When Ba24Mo7O48Po in P-1 is calculated with r²SCANh, the E_form is -2.71 eV per atom.

When AgBiPb3Te5 in Cm is calculated with r²SCAN+rVV10, the E_form is -0.34 eV per atom.

When BiGaGe2 in I-42d is calculated with r²SCAN+rVV10, the E_form is 0.11 eV per atom.

When Ba2S4Ti in Pnma is calculated with r²SCAN, the E_form is -2.12 eV per atom.

When CsSb3Si27 in Pmma is calculated with r²SCAN, the E_form is -0.02 eV per atom.

We ran HSE06+D3 on W4Mo5Se20S10 in C2 and found that its E_form is -0.54 eV per atom.

We ran r²SCAN+D4 on HAsO3 in P1 and found that its E_form is -1.18 eV per atom.

We ran r²SCAN on MnIn2 in P4/mmm and found that its E_form is -0.06 eV per atom.

When Hf2In2N in P-6m2 is calculated with r²SCAN, the E_form is -0.89 eV per atom.

We ran r²SCAN+rVV10 on CsHf2SeTe3 in P2_1/m and found that its E_form is -1.22 eV per atom.

We ran r²SCAN on Ce3Nb2Si3 in P63/mcm and found that its E_form is -0.49 eV per atom.

We ran r²SCAN+rVV10 on NaLiNb2Te4 in Pnnm and found that its E_form is -0.76 eV per atom.

When Ti7O11N2 in C2/m is calculated with HSE06, the E_form is -2.89 eV per atom.

When AlCaCsTe3 in Cmcm is calculated with r²SCAN+rVV10, the E_form is -1.28 eV per atom.

We ran r²SCAN on EuHf6WO16 in P1 and found that its E_form is -3.50 eV per atom.

When CsCuS3Sn in P4/mcc is calculated with HSE06, the E_form is -0.73 eV per atom.